Crystal & Space group & System & Method & Remark & Result \\
\hline
Mo2GaC & R3m & (11-20) surface, 4.5 Å film & HSE12 & doubtful: it includes the strain energy of another functional's geometry & surface energy 2.47 J/m2 \\
Al5P4Sb & I-4 & (100) surface, 8.8 Å film & HISS+SOC & doubtful: it includes the strain energy of another functional's geometry & surface energy 1.80 J/m2 \\
Fe$_{14}$AlSi & P4/mmm & - & r²SCAN+rVV10 & - & density of states within about 0.4 eV of the Fermi level 0.581 states/eV per atom; spin polarisation near the Fermi level -38.75 %; largest spin moment on one atom 2.800 μB \\
Na$_4$InBr$_5$ & - & (100) film, slab thickness ca. 14 Å, Miller indices {310} in the underlying cubic lattice, Li substitution at the outermost Na positions & optB88-vdW & - & electron affinity 2.37 eV \\
BaAu$_2$GeSn & P4/nmm & neutral Ba monovacancy, 30 atoms per supercell & DFT-r2SCAN & - & density of states within about 0.4 eV of the Fermi level 0.447 states/eV per atom \\
γ-CsPbI3 & Pnma & - & DFT-r2SCAN & - & mean electron mass 0.57 m_e \\
Cd$_2$SeTe(100) & Pmn2$_1$ & 8.9 Å thick layer & DFT-PBEsol & - & ionization energy 5.48 eV \\
ScInS$_3$ & - & neutral Sc monovacancy in a sheet, 20-atom cell, chemical potentials of the pure elements & DFT-r2SCAN & doubtful: the cell, or its vacuum, may be too small for this result & defect formation energy 7.85 eV \\
Ba$_2$OFAt & C2/m & K substitutional on Ba (5-fold site), sublattice concentration 1/12 & r²SCAN+rVV10 & - & substitution energy 4.11 eV \\
InBiO$_4$(010) & Cmmm & 10.6 Å thick layer & WC & doubtful: the gap is so narrow that the bands may be crossed or inverted & calculated band gap 0.13 eV \\
Nb$_3$Pd$_2$ & I4/mmm & neutral O interstitial, in the palladium-rich limit, using a cell of 25 atoms & r²SCAN+D3(BJ)-ATM & - & defect formation energy -3.35 eV \\
GeSiO$_4$(010) & Cmmm & 9.2 Å thick layer & evGW0@r²SCAN & - & calculated band gap 5.90 eV \\
ScZr$_7$ & Immm & - & HISS & - & calculated band gap 0.00 eV \\
IrPt6Ag & P4/mmm & - & DFT-HSE06 & - & calculated band gap 0.00 eV \\
BiSO & I4/mmm & neutral Bi monovacancy, 30 atoms per supercell & DFT (LDA) & doubtful & net spin moment of the cell 0.001 μB; largest spin moment on one atom 0.000 μB \\
CaMg14Hf & P4/mmm & neutral Mg vacancy (site 5 of 5), 32-atom cell & HISS & - & density of states within about 0.4 eV of the Fermi level 0.456 states/eV per atom \\